With HSE06 hybrid DFT, we obtain for Cu3Pd2Co2 in Imm2 an electronic DOS in a window of about ±0.2 eV centered on the Fermi energy of 0.284 states/eV per atom, a spin polarisation in the vicinity of the Fermi level of -29.47 % and a largest atomic spin magnetic moment of 2.413 μ_B.

Calculations on BaV2HfO6 in P4/mmm with r2SCAN meta-GGA yield an E_f of -2.8 eV/atom.

With r2SCAN meta-GGA, we obtain for MoSr3O6 in C2/m (at a pressure of 5 GPa) an average volume per atom of 14 A^3/atom.

Calculations on digallium tetrabromide in C2/m (at a pressure of 3 GPa) with LAK yield a m_h* (harmonic average over directions) of 0.835 m0 and a median of the optical transition energies of 7.516 eV.

With HSE06 hybrid DFT, we obtain for Nb2TaMo6 in C2/m a computed band gap E_g of 0.0 eV.

With GGA-PBEsol, we obtain for Ga2CuIr2FeTi2 in P-4m2 (-0.5% equibiaxial strain in (001)) a net magnetization of 0.1 Bohr magnetons per atom.

Calculations on Hf3SSe5 in P31m with vdW-DF2 yield a computed smallest direct gap of 1.429 eV.

Calculations on 4H-ZnS in P63mc (+1.8% shear strain between [0001] and [1-100]) with GLLB-SC yield a CBM effective mass of 0.20 m0. As measured, unstrained ZnS (phase not stated) has an electron mass of 0.28 m_e (300 K).

With HSE06 hybrid DFT, we obtain for PbSn4S5 in R-3m a computed band gap E_g of 0.0 eV.

With PET-OMat-S+D3(BJ) (machine-learned potential), we obtain for cadmium(II) sulfide in R3m (-1.5% strain applied along the [1-100] axis) a strain energy per atom of 0.776 meV per atom and a uniaxial stress (+ tensile, − compressive) of -0.653 GPa.

With r2SCAN meta-GGA, we obtain for ZnCd3S4 in R-3m a computed band gap E_g of 0.6 eV.

With GGA-PBEsol, we obtain for Zn4CsAs3 in P4/mmm an E_f of -0.3 eV/atom.

Calculations on Li2MoSe4 in Fd-3m with HSE06 hybrid DFT yield a CBM effective mass of 0.55 m0.

Calculations on CoLaGe in P4/nmm (-2.25% equibiaxial strain in (001)) with PBEsol+DMFT yield a maximum dynamically screened moment of a d shell in the paramagnetic state of 0.329 μ_B, a largest equal-time local magnetic moment of any d shell of 1.442 μ_B and a mass enhancement m*/m of 1.556.

With MVS, we obtain for POCl3 in Pmn21 (remark: doubtful) a m_h* (harmonic average over directions) of 2.912 m0.

With CHGNet 0.3.0 (machine-learned potential), we obtain for manganese hexafluorozirconate in R-3 a min. optical phonon freq. at Γ (imag. as negative) of 24.60 1/cm.

With r2SCAN meta-GGA, we obtain for Ni2PtFeCo2 in P4mm an E_f of -0.1 eV/atom.

With PET-MAD-S 1.6 (machine-learned potential), we obtain for Cd2ZnSb2 in P3m1 (on the lattice of Mg2ZnSb2) an arithmetic mean of the Voigt and Reuss shear moduli of 14.49 GPa, a Young's modulus (Voigt–Reuss–Hill average) of 40.25 GPa, an elastic constant C11 of 81.50 GPa, an elastic constant C12 of 51.24 GPa, an elastic constant C13 of 44.21 GPa and an elastic constant C33 of 100.5 GPa.

Calculations on WNb2TaC4 in R3m (at the lattice parameters of ZrNb2WC4) with r2SCAN meta-GGA yield an average nearest-neighbor distance ⟨d_NN⟩ of 2.231 angstrom and a mean bond length between the Ta site and its 6 nearest neighbours of 2.244 angstrom.

Calculations on Zn2LaSrSi2 in P-3m1 (+1.5% equibiaxial strain in (0001)) with BLYP yield a computed band gap E_g of 0.0 eV.

With M06, we obtain for ZnAg2SiSSe3 in Cm a computed band gap E_g of 2.2 eV.

With MACE-MPA-0 (machine-learned potential), we obtain for AlPd4U in F-43m a min. optical phonon freq. at Γ (imag. as negative) of -75.88 1/cm.

With rSCAN, we obtain for CuAgPb2S2F2 in P-4m2 a CBM effective mass of 0.77 m0.

Calculations on Zr2MoGe2 in P4/mbm with SG4 yield an average volume per atom of 17 A^3/atom.